Calculated properties

According to r²SCAN+rVV10, a neutral Fe vacancy in NaFeAs (P4/nmm) (24-atom cell, from the pure elements) (remark: doubtful) has a formation energy E_f of -2.66 eV.
According to DFT-PBE, ordered Sc0.5Ga0.5N (R-3m) has a unit-cell parameter a of 3.142 Å, a unit-cell parameter c of 14.95 Å, a mass per unit volume of 5.562 g/cm^3, an average distance from each atom to its closest neighbor of 2.188 Å and an average distance d_avg from Ga to the 6 nearest atoms of 2.176 Å.
According to r²SCAN+D3(BJ), ordered MoSSe0.5Te0.5 (P3m1) has a unit-cell parameter a of 3.290 Å and a unit-cell parameter c of 12.96 Å.
According to PET-MAD-S 1.6 (machine-learned potential), a neutral Ti vacancy in FeB-type TiSi (Pnma) (32-atom cell, Si-rich) has a formation energy E_f of 1.54 eV.
At the DFT-PBEsol level, NaBaPbReO6 (F-43m) shows a mass per unit volume of 7.806 g/cm^3, an average distance from each atom to its closest neighbor of 2.123 Å, a unit-cell parameter a of 8.207 Å, an average distance d_avg from Ba to the 12 nearest atoms of 2.907 Å and an average distance d_avg from Pb to the 12 nearest atoms of 2.907 Å.
According to hybrid DFT (HSE06), the (11-20) surface of delafossite CuInO2 (R-3m) (5.0 Å film) has a computed VBM–CBM gap of 1.36 eV.
According to DFT-PBEsol, the (001) surface of Ta (Im-3m) (6.6 Å film) has a workfunction of 3.94 eV. As measured, it has a work function of 4.15 eV (single crystal, (001) face).
According to DFT-PBE, TiMoN2 (P63/mmc) has a unit-cell parameter a of 2.862 Å, a unit-cell parameter c of 11.17 Å, a mass per unit volume of 7.200 g/cm^3, an average distance from each atom to its closest neighbor of 2.154 Å and a shortest interatomic distance of 2.145 Å.